Calculated properties

formula	space group	system	theory	remark	surface energy [J/m²]	measured
Ti2PtAu	P4/mmm	(110) surface, 4.0 Å film	WC	doubtful: it includes the strain energy of another functional's geometry	2.17	-
ordered InP0.5Sb0.5(11-20)	R3m, rhombohedral	6.6 Å thick film	GGA-PBEsol	-	0.52	-
RhSn	P213	(001) surface, 10.2 Å film	GGA-PBEsol	doubtful: it includes the strain energy of another functional's geometry	1.21	-
β-MoSi2(0001)	P6_222, hexagonal	11.0 Å thick film	GGA-PBE	doubtful: it includes the strain energy of another functional's geometry	2.02	-
Al3P2As(010)	Imm2, orthorhombic	5.9 Å thick film	CHGNet 0.3.0 (machine-learned potential)	-	0.57	-
MgSn2O3(010)	P2_1/m, monoclinic	6.0 Å thick film	GGA-PBE	-	0.47	-
CsLuS2(11-20)	R-3m, rhombohedral	5.9 Å thick film	GGA-PBEsol	-	0.66	-
Ga2AlP3	P3m1	(11-20) surface, 3.8 Å film	DFT-LDA	-	0.84	-
ZnSnO3	C2/m	(001) surface, 15.3 Å film	GGA-PBE	-	0.77	-
In2AlNP2(11-20)	P3m1, trigonal	3.8 Å thick film	r²SCAN	-	0.62	-
MnP-type PtGe	Pnma	(001) surface, 15.2 Å film	optB88-vdW	doubtful: it includes the strain energy of another functional's geometry	1.18	-
RhCo4Ni2(11-20)	R3m, rhombohedral	3.8 Å thick film	GGA-PBE	-	2.27	-
GaAl2(100)	C2/m, monoclinic	21.1 Å thick film	rSCAN	doubtful: it includes the strain energy of another functional's geometry	0.66	-
alpha-cristobalite SiO2	P41212	(001) surface, 8.8 Å film	PW91	doubtful: it includes the strain energy of another functional's geometry	1.89	SiO2 (amorphous): mean surface energy = 0.26 J/m² (siloxane (Si-O-Si) surface)
wolframite-type ScNbO4(001)	-	10.1 Å thick film	GGA-PBE	doubtful: it includes the strain energy of another functional's geometry	1.10	-
fluorite-type PtAl2	Fm-3m	(111) surface, 10.2 Å film	PET-OMAD-S (machine-learned potential)	-	1.20	-
wurtzite CdS(11-20)	-	6.2 Å thick film	GGA-PBEsol	-	0.42	-
SrAl2Si2	P-3m1	(11-20) surface, 8.4 Å film	PBE+D4	doubtful: it includes the strain energy of another functional's geometry	0.95	-
CuPt-ordered InAs0.5Sb0.5(11-20)	R3m, rhombohedral	4.5 Å thick film	MACE-MPA-0 (machine-learned potential)	-	0.34	-
TiW2CN2(11-20)	P-6m2, hexagonal	4.3 Å thick film	r²SCAN	-	3.52	-
WC-type NbN	P-6m2	(11-20) surface, 4.4 Å film	GGA-PBEsol	-	3.24	-
NbS2(001)	P4_2/mnm, tetragonal	8.2 Å thick film	vdW-DF-C09	doubtful: it includes the strain energy of another functional's geometry	1.13	-
ordered Sc0.5In0.5N(11-20)	P3m1, trigonal	7.1 Å thick film	PET-MAD-S 1.6 (machine-learned potential)	-	1.60	-
ZnO(100)	P4_2/mnm, tetragonal	11.0 Å thick film	GGA-PBEsol	-	0.68	-
AgAuCd2Sb2(11-20)	R3m, rhombohedral	9.4 Å thick film	MACE-MPA-0 (machine-learned potential)	-	0.46	-
In2MoO6	P42/mnm	(001) surface, 9.6 Å film	PET-MAD-S 1.6 (machine-learned potential)	-	1.40	-
BaPI(010)	Cc, monoclinic	5.1 Å thick film	r²SCAN	doubtful: the cells may differ in a second way, such as a distortion that only some of them made, so their differences needn't come from the stated change	0.03	-
CdScInO4	R3m	(11-20) surface, 5.2 Å film	r²SCAN	-	1.22	-
Ti3Se4(0001)	P6_3/m, hexagonal	8.9 Å thick film	GGA-PBEsol	doubtful: it includes the strain energy of another functional's geometry	0.94	-
ordered Al0.25Ga0.75As(010)	Cm, monoclinic	4.0 Å thick film	GGA-PBEsol	doubtful: it includes the strain energy of another functional's geometry	0.60	-
In3P2Sb(010)	Imm2, orthorhombic	6.5 Å thick film	PET-OMat-S (machine-learned potential)	-	0.57	-
ZrTiN2	C2/m	(010) surface, 14.0 Å film	GGA-PBEsol	-	2.73	-